Calculated properties

* IGZO (InGaZnO4) in P2/m, complex formed by lithium at the zinc position and nitrogen at the oxygen position, row-ordered Ga/Zn, q = +1, S = 1/2, O site coordinated by 2 Ga and 2 Zn (mean distance 2.03 Å), approximately C1 symmetry: HSE (remark: this charge is never the stable one) net spin on all the Ga atoms 0.01 electrons, net spin on all the In atoms 0.00 electrons, net spin on all the Li atoms 0.00 electrons, net spin on all the N atoms 0.52 electrons, net spin on all the O atoms 0.43 electrons, net spin on all the Zn atoms 0.04 electrons